- Si–Ge oxidation reaction between ClO⁻ and the SiH2(OH)–GeH3 molecular cluster model of SiGe in aqueous solution, +3 explicit H2O, 1 M etchant, 1-step oxidation: ωB97M-V/SMD//B3LYP-D4 (remark: this method missed its lab check) free energy of the pre-reaction complex with respect to the isolated reactants at 25 °C 17.5 kJ/mol, Gibbs energy of the transition state relative to the separated reactants (Si-O forms, Ge-O forms, Si-Ge breaks and O-Cl breaks, 25 °C) 33.8 kJ/mol, G_rel of the product complex (25 °C, reference: infinitely separated reactants) -427.2 kJ/mol
- SiF-Si bond at a vertex of a ten-atom silicon cage with H caps, as on Si(111), under oxidation by ClO⁻ in water, stepwise oxidative pathway, 1 M etchant, 3 added explicit waters: ωB97M-V/SMD//B3LYP-D4 (remark: this method missed its lab check) free energy of the pre-reaction complex with respect to the isolated reactants at 25 °C 33.4 kJ/mol, Gibbs free energy change for forming the intermediate adduct from the separated reactants at 25 °C 23.6 kJ/mol, Gibbs energy of the second transition state relative to the separated reactants (Si-O forms, Si-Si breaks and O-Cl breaks, 25 °C) 29.6 kJ/mol, G_rel of the product complex (25 °C, reference: infinitely separated reactants) -448.2 kJ/mol